Computed values

compound  symmetry  case  method  calculated bandgap energy [eV]
HfSSe  P21/m, #11  two-dimensional structure, 3-layer-thick film  HSE06@PBE  1.59